Calculated properties

| Compound | Space group | Case | Method | Remark | Formation energy E_f [eV] |
|---|---|---|---|---|---|
| Ga₂AlPAs₂ | P3m1 | Cuᵢ⁰, 24-atom host supercell, chemical potentials taken from the elemental phases | BLYP | doubtful: it includes the strain energy of another functional's geometry | 2.81 |
| B₂NP | P3m1 | V_B⁰ (3-fold site), 36-atom host supercell, chemical potentials taken from the elemental phases | LDA | doubtful: it includes the strain energy of another functional's geometry | -0.12 |
| PbCdSeTe | R3m | V_Pb⁰, -0.5% biaxial (0001) strain, 28-atom supercell, elemental reference states | PET-MAD-S 1.6 (machine-learned potential) | - | 1.57 |
| In₂Al₄N₅P | P3m1 | V_Al⁰ (site 4 of 4), 36-atom host supercell, chemical potentials taken from the elemental phases | LDA | doubtful: it includes the strain energy of another functional's geometry | 1.82 |